Q: What does r²SCAN give for pyrochlore-type In2Si2O7?
A: The vibrational free energy at 50 K is 84 meV/atom, the vibrational free energy at 100 K is 82 meV/atom, the vibrational free energy at 200 K is 76 meV/atom, the vibrational free energy at 298 K is 63 meV/atom, the vibrational free energy at 600 K is -8 meV/atom and the vibrational free energy at 1000 K is -154 meV/atom.

Q: What does r²SCAN give for CaLaAl3O7 (calcium lanthanum aluminum oxide) (No. 35)?
A: The vibrational free energy at 50 K is 77 meV/atom, the vibrational free energy at 100 K is 76 meV/atom, the vibrational free energy at 200 K is 67 meV/atom, the vibrational free energy at 298 K is 52 meV/atom, the vibrational free energy at 600 K is -27 meV/atom and the vibrational free energy at 1000 K is -187 meV/atom.

Q: What does r²SCAN give for 2H-Si?
A: The vibrational free energy at 50 K is 62 meV/atom, the vibrational free energy at 100 K is 61 meV/atom, the vibrational free energy at 200 K is 53 meV/atom, the vibrational free energy at 298 K is 38 meV/atom, the vibrational free energy at 600 K is -47 meV/atom and the vibrational free energy at 1000 K is -216 meV/atom.

Task: estimate the r²SCAN result for TlPTeO5 (P-1).
Answer: vibrational free energy at 50 K 73 meV/atom, vibrational free energy at 100 K 69 meV/atom, vibrational free energy at 200 K 55 meV/atom, vibrational free energy at 298 K 33 meV/atom, vibrational free energy at 600 K -67 meV/atom and vibrational free energy at 1000 K -254 meV/atom

Q: What does r²SCAN+rVV10 give for HfZr2S6 (C2/m)?
A: The vibrational free energy at 50 K is 40 meV/atom, the vibrational free energy at 100 K is 37 meV/atom, the vibrational free energy at 200 K is 22 meV/atom, the vibrational free energy at 298 K is -3 meV/atom, the vibrational free energy at 600 K is -120 meV/atom and the vibrational free energy at 1000 K is -334 meV/atom.

Task: estimate the r²SCAN result for AlMo2TiC2 MAX phase.
Answer: vibrational free energy at 50 K 68 meV/atom, vibrational free energy at 100 K 67 meV/atom, vibrational free energy at 200 K 60 meV/atom, vibrational free energy at 298 K 44 meV/atom, vibrational free energy at 600 K -37 meV/atom and vibrational free energy at 1000 K -201 meV/atom

Task: estimate the r²SCAN+U result for SrLaCrO4 (I4mm).
Answer: vibrational free energy at 50 K 57 meV/atom, vibrational free energy at 100 K 55 meV/atom, vibrational free energy at 200 K 45 meV/atom, vibrational free energy at 298 K 26 meV/atom, vibrational free energy at 600 K -71 meV/atom and vibrational free energy at 1000 K -255 meV/atom

Task: estimate the r²SCAN result for Mg6ZrO8 (magnesium zirconium oxide) (No. 225).
Answer: vibrational free energy at 50 K 69 meV/atom, vibrational free energy at 100 K 68 meV/atom, vibrational free energy at 200 K 62 meV/atom, vibrational free energy at 298 K 49 meV/atom, vibrational free energy at 600 K -26 meV/atom and vibrational free energy at 1000 K -181 meV/atom